First-principles data

| Crystal | Symmetry | System | Theory | Remark | Result | expt. |
|---|---|---|---|---|---|---|
| Pt3TeSe3S2 | R3, no. 146 | - | GGA-PBEsol | - | ΔE_mix vs. R3 Pt3Se4S2 and R3 Pt3Te4S2 5.194 meV/atom | - |
| Al3InGa2Sb6 | P1, no. 1 | - | PET-OMAD-S (machine-learned potential) | - | bulk modulus B0 49 GPa | - |
| niobium phosphide(110) | I41md, no. 109 | 4.7 Å thick film | PET-OMat-S (machine-learned potential) | - | specific surface energy 1.95 J m-2 | - |
| wurtzite gallium(III) phosphide(11-20) | P63mc, no. 186 | 3.8 Å thick film | GGA-PBEsol | - | valence band maximum below the vacuum level 5.80 eV | GaP (F-43m): ionisation energy 6.01 eV |
| Pb5S4Se(010) | C2/m, no. 12 | 4.3 Å thick film | GGA-PBE | - | valence band maximum below the vacuum level 4.83 eV | - |
| NaLiHg | P-6m2, no. 187 | - | TPSS | - | density of states within about 0.4 eV of the Fermi energy 0.459 states/eV per atom | - |
| GaAlN2 | P3m1 | (11-20) surface, 6.3 Å film | HSE06@PBE | - | valence band maximum below the vacuum level 6.73 eV | - |
| YAgIn | I4mm | (110) surface, 9.9 Å film | GGA-PBE | - | specific surface energy 0.67 J m-2 | - |
| WMo2S6 | Cm | sheet, 3 layers | PET-OMAD-S+D3(BJ) (machine-learned potential) | - | cleaving energy 0.93 J m-2 | - |
| ZnTe | F-43m | - | HSE06@PBE | - | computed E_gap 2.08 eV | band gap 2.25 eV (cubic, 300 K) |
| copper(II) oxide(101) | P42/mmc, no. 131 | 5.1 Å thick film | PET-OMAD-S (machine-learned potential) | - | specific surface energy 0.59 J m-2 | - |
| Cd3SeTe2 | I-4m2, no. 119 | neutral Se vacancy (VSe), cell size N_atoms = 30 | HSE06@PBE | - | computed widest gap in the density of states around EF 1.776 eV; computed highest occupied to lowest unoccupied eigenvalue gap 1.776 eV | - |
| Ge2Sb2S5 | P-3m1 | - | rev-vdW-DF2 | - | cell volume per atom 22.4 Å^3/atom | - |
| Ti2CoAl3 | Pmm2, no. 25 | - | GGA-PBEsol | - | a-axis lattice constant 3.837 angstrom; unit-cell edge length b 3.919 angstrom; c-axis length 11.52 angstrom | - |
| L12 Pd3Fe | Pm-3m | - | GGA-PBE | - | Fermi velocity averaged over the Fermi surface 2.941 10⁵ m/s; spin polarisation near the Fermi level -50.33 %; maximum atom-resolved spin moment 3.292 μB | ordered moment 3 μB (Cu3Au (L1_2) type, ordered, for Fe, extrapolated to 0 K, neutron diffraction and magnetization) |
| VPt2Si3 | Pmc21, no. 26 | neutral vanadium on the Si site (9-fold site), 24-atom host supercell, chemical potentials taken from the elemental phases | PET-OMat-S (machine-learned potential) | - | E_form 1.14 eV | - |
| Cd3SSeTe | P1 | Sb substituting for Te (site 1 of 2), 1 in 4 | GGA-PBE | - | energy of substitution 1.32 eV | - |
| CuGaAl(110) | F-43m, no. 216 | 12.2 Å thick film | PBE+D4 | - | computed E_gap 0.00 eV | - |
| MoIrCuAl6(100) | I4mm, no. 107 | 4.0 Å thick film | LDA | - | mean NN distance 2.428 angstrom; geometric slab thickness excluding atomic radii 3.276 angstrom; shortest interatomic distance 2.371 angstrom | - |
| In4S4TeSe | P1, no. 1 | - | PET-OMat-S (machine-learned potential) | - | ΔHf -0.43 eV/atom | - |
| In2PSb | P3m1 | (11-20) surface, 6.7 Å film | GGA-PBE | - | valence band maximum below the vacuum level 5.00 eV | - |
| Pd2InSb(100) | Pmn21, no. 31 | 7.9 Å thick film | GGA-PBE | - | density of states within about 0.2 eV of the Fermi energy 0.380 states/eV per atom | - |
| 3R-LaCuO2(10-10) | - | 7.8 Å thick film | r²SCAN+D4 | - | specific surface energy 1.80 J m-2 | - |
| InAlP2 | P-4m2 | Cd substituting for Al, 1 in 8 | PBE+D3(BJ) | doubtful: it includes the strain energy of another functional's geometry | energy of substitution 1.79 eV | - |